DFT results

formula	symmetry	case	theory	remark	result
Ga(010) on AlF3(10−10) (rhombohedral trifluoride structure)	-	-	r2SCAN+rVV10 with HSE06 band edges	-	n-type barrier height 2.24 eV
CuPt-ordered Ga2AsP	R3m	(11-26) surface	r2SCAN+rVV10	-	surface energy per unit area 1.11 J/m²
arsenene on HfNCl	-	-	HSE06 with r2SCAN's spin-orbit shift	-	calculated energy gap of HfNCl 3.37 eV; calculated energy gap of arsenene 2.12 eV
Sr0.8Lu0.2O1.1 in contact with GaN	-	-	DFT (r2SCAN)	a learned potential made the glass	insulator density 5.09 g/cm3; gate dielectric optical permittivity ε_opt 3.30
P21/m NbSe3(001) on I-42d SiO2(001)	-	-	r2SCAN+rVV10	-	shortest distance across the interface 2.03 Å; interface dipole potential -2.32 eV
FeF2(101) (P42/mnm) on TiO2(101) (P42/mnm), lattice match 2	-	-	r2SCAN+rVV10 with HSE06 band edges	-	valence band discontinuity ΔE_v (positive if higher in FeF2) 1.26 eV; conduction band discontinuity ΔE_c (positive if higher in FeF2) 1.59 eV
F-43m SiGe(110) on P63/mmc WS2(0001)	-	-	r2SCAN+rVV10 with HSE06 band edges	-	valence band discontinuity ΔE_v (positive if higher in SiGe) 0.287 eV; conduction band discontinuity ΔE_c (positive if higher in SiGe) -0.209 eV
1L-TeO2/1L-SnSe2	-	-	r2SCAN+rVV10 with HSE06 band edges	-	conduction band discontinuity ΔE_c (positive if higher in TeO2) 2.08 eV
Fm-3m PbS(100) on Fm-3m CaS(100)	-	-	r2SCAN+rVV10 with HSE06 band edges	-	valence band discontinuity ΔE_v (positive if higher in PbS) 1.55 eV; conduction band discontinuity ΔE_c (positive if higher in PbS) -1.40 eV
AuSn(0001) (P63/mmc)/Pt3Si(11-1) (C2/m) interface	-	-	r2SCAN+rVV10	-	work of interfacial separation 2.41 J/m²; shortest distance across the interface 2.53 Å; work function of AuSn minus that of Pt3Si -0.821 eV
SrCN2(11-20) (R-3m)/Sr2Si(100) (Pnma) interface	-	-	r2SCAN+rVV10	-	work of interfacial separation 0.811 J/m²; shortest distance across the interface 2.56 Å; interface dipole potential -0.317 eV
P41212 SiO2(100) on Fm-3m GeTe(110)	-	-	r2SCAN+rVV10 with HSE06 band edges	-	valence band discontinuity ΔE_v (positive if higher in SiO2) -4.28 eV; conduction band discontinuity ΔE_c (positive if higher in SiO2) 3.00 eV
LiC(011) (Immm)/MnSe(100) (Fm-3m) interface	-	-	r2SCAN+rVV10	-	work of interfacial separation 0.588 J/m²; shortest distance across the interface 2.28 Å; interface dipole potential -2.03 eV
Nb3Ge(110) (Pm-3n)/AlInAs2(100) (P-4m2) [zincblende (110)] interface	-	-	r2SCAN+rVV10	-	shortest distance across the interface 2.57 Å; interface dipole potential -1.13 eV
NaF(100) (Fm-3m)/TmNiSb(110) (F-43m) interface, lattice match 2	-	-	r2SCAN+rVV10	-	work of interfacial separation 0.664 J/m²; shortest distance across the interface 2.23 Å; interface dipole potential -2.56 eV
Fm-3m Ag(111) on P63mc CdSe(0001)A	-	-	r2SCAN+rVV10	-	shortest distance across the interface 2.86 Å; interface dipole potential 0.0515 eV